Computed values

When a Zn atom (bonded to 4 O; 3.77 Å from the defect) (the higher in coupling of 2 such) at an O vacancy with one H 3.8 Å away (charge -1; as H on metal; the missing O was bonded to 2 Ga and 1 Zn; the metals nearest to the vacant site are Zn at 1.7 Å, Ga at 1.8 Å, Zn at 2.1 Å, Zn at 2.4 Å and Zn at 2.8 Å) in non-crystalline Ga-Zn oxide of metal composition Ga:Zn = 1:2 is calculated with HSE06 on r2SCAN geometries (remark: such values missed their lab check; a learned potential made the glass; metals trap two of the electrons, and in HSE06 such forms are almost never as stable as charge +1), the ⁶⁷Zn quadrupole coupling C_Q (eQV_zz/h) is 37.0 MHz. When a Zn atom (bonded to 4 O; 2.41 Å from the defect) at interstitial H (charge -1; as a hydroxyl; nearest metals Zn at 2.4 Å, Zn at 2.4 Å, Zn at 2.6 Å, Zn at 2.8 Å and In at 2.9 Å) in amorphous In-Zn oxide (In:Zn = 1:5) is calculated with r²SCAN (remark: such values missed their lab check; a learned potential made the glass; it may ionize in a larger cell; metals trap two of the electrons, and in HSE06 such forms are almost never as stable as charge +1), the ⁶⁷Zn quadrupole coupling C_Q (eQV_zz/h) is -18.7 MHz and the quadrupolar asymmetry is 0.87. When a Zn atom (bonded to 4 O; 3.49 Å from the defect) at an O vacancy (charge 0; the missing O was bonded to 1 Ga and 3 Zn; nearest metals Zn at 1.5 Å, Ga at 1.6 Å, Zn at 2.0 Å, Zn at 2.7 Å and Zn at 3.5 Å) in amorphous mixed oxide of indium, gallium and zinc in the atomic proportions 1:3:6 is calculated with HSE06 on r2SCAN geometries (remark: such values missed their lab check; a learned potential made the glass), the ⁶⁷Zn quadrupole coupling C_Q (eQV_zz/h) is 24.7 MHz. We ran HSE06 on r2SCAN geometries on a Zn atom (with a share of the trapped electrons; neighbours O at 1.95 and 2.10 Å; nearest metal Zn at 2.48 Å; 1.43 Å from the defect) at an O vacancy (charge 0; the missing O was bonded to 1 Ga and 3 Zn; nearest metals Zn at 1.4 Å, Zn at 1.8 Å, Zn at 2.1 Å, Ga at 2.2 Å and Ga at 3.5 Å) in non-crystalline Ga-Zn oxide of metal composition Ga:Zn = 1:1 (remark: such values missed their lab check; a learned potential made the glass; the sign means little, as η is near 1) and found that its ⁶⁷Zn quadrupole coupling C_Q (eQV_zz/h) is -31.3 MHz and its quadrupolar asymmetry is 0.97.